With DFT (PBE), we obtain for Fe1 La2 Mg1 O6 (P2₁/c, #14) a volume per atom of 11.8 A^3/atom.
With r2SCAN meta-GGA, we obtain for Ga1 I3 O9 (P6₃, #173) an electronic contribution to the dielectric constant from r2SCAN of 3.84.
Calculations on B2 C6 Ca1 (Fmm2, #42) with HSE06 hybrid DFT yield a calculated VBM–CBM gap of 1.02 eV.
With r2SCAN meta-GGA, we obtain for Ba1 O6 Ru1 Te1 (P312, #149) a mass per unit volume of 5.53 g/cm³, a decomposition energy (negative if stable) of -12 meV atom⁻¹ and an E_coh of 4.78 eV per atom.